First-principles data

trigonal strontium disilicide (P-3m1) by PET-OMAD-S (machine-learned potential) → shear modulus (Hill average) 31.32 GPa, Young's modulus (Hill average) 78.97 GPa, elastic constant C11 117.2 GPa, elastic constant C12 48.75 GPa, elastic constant C13 34.57 GPa, elastic constant C33 59.66 GPa
rock-salt vanadium(IV) carbide (Fm-3m) by GFN1-xTB (tight binding) → shear modulus (Hill average) 115.4 GPa, Young's modulus (Hill average) 293.6 GPa, elastic constant C11 410.6 GPa, elastic constant C12 116.6 GPa, elastic constant C44 98.10 GPa, Poisson's ratio (Hill average) 0.272 [lab value: shear modulus = 157 GPa (298 K), Young's modulus = 430 GPa (cubic), Poisson's ratio = 0.22 (cubic)]
tetragonal NaBiZr2O6 (P4/mmm) by SevenNet-0+D3(BJ) (machine-learned potential) → shear modulus (Hill average) 57.42 GPa, Young's modulus (Hill average) 154.3 GPa, elastic constant C11 287.8 GPa, elastic constant C12 77.43 GPa, elastic constant C13 108.9 GPa, elastic constant C33 320.6 GPa
rhombohedral NbTaCSi (R3m) by SevenNet-0 (machine-learned potential) → shear modulus (Hill average) 64.38 GPa, Young's modulus (Hill average) 174.7 GPa, elastic constant C11 272.8 GPa, elastic constant C12 142.2 GPa, elastic constant C13 180.0 GPa, elastic constant C33 292.6 GPa
orthorhombic InAlPSb (Pmm2) by PBE → shear modulus (Hill average) 29.16 GPa, Young's modulus (Hill average) 74.07 GPa
rhombohedral Al4NP3 (R3m), on the lattice of Ga4NP3 by PBE → shear modulus (Hill average) 39.26 GPa, Young's modulus (Hill average) 102.0 GPa, elastic constant C11 127.8 GPa, elastic constant C12 69.62 GPa, elastic constant C13 44.75 GPa
orthorhombic SnSi7 (Pmm2) by SevenNet-l3i5 (machine-learned potential) → shear modulus (Hill average) 39.05 GPa, Young's modulus (Hill average) 99.55 GPa, Poisson's ratio (Hill average) 0.275, Vickers hardness (empirical estimate) 5.896 GPa, longitudinal speed of sound in a polycrystal 6.508 km/s, transverse speed of sound in a polycrystal 3.627 km/s
sphalerite-type cadmium(II) telluride by PBEsol → shear modulus (Hill average) 14.03 GPa, Young's modulus (Hill average) 37.83 GPa, elastic constant C11 52.74 GPa, elastic constant C12 35.75 GPa, elastic constant C44 19.65 GPa [lab value: shear modulus = 14 GPa (polycrystal, 298 K), Young's modulus = 36.52 GPa (cubic), C11 = 53.3 GPa (single crystal, 293 K, ultrasonic), C12 = 36.5 GPa (cubic, single crystal, 300 K, ultrasonic or resonance frequency), C44 = 19.94 GPa (zincblende, 298 K)]
cubic Cs2AgGaF6 (Fm-3m) by PBE → shear modulus (Hill average) 16.18 GPa, Young's modulus (Hill average) 43.43 GPa, elastic constant C11 64.09 GPa, elastic constant C12 36.83 GPa, elastic constant C44 18.14 GPa
tetragonal TaNbRu2 (P4/mmm) by PET-MAD-S 1.6 (machine-learned potential) (remark: doubtful: it relaxed to a cell whose proportions differ from the given one's by over 8%) → shear modulus (Hill average) 46.84 GPa, Young's modulus (Hill average) 130.5 GPa, elastic constant C11 281.0 GPa, elastic constant C12 143.9 GPa, elastic constant C13 185.7 GPa, elastic constant C33 234.5 GPa
orthorhombic ZnAuCu (Imma) by PET-MAD-S 1.6 (machine-learned potential) → shear modulus (Hill average) 28.98 GPa, Young's modulus (Hill average) 80.07 GPa, Poisson's ratio (Hill average) 0.382, longitudinal speed of sound in a polycrystal 3.611 km/s, transverse speed of sound in a polycrystal 1.579 km/s, elastic Debye temperature 212.8 K
hexagonal TiMoS4 (P-6m2) by GFN1-xTB (tight binding) (remark: doubtful: it relaxed to a cell whose proportions differ from the given one's by over 8%) → shear modulus (Hill average) 18.26 GPa, Young's modulus (Hill average) 49.27 GPa, elastic constant C11 138.6 GPa, elastic constant C12 49.45 GPa, elastic constant C13 15.44 GPa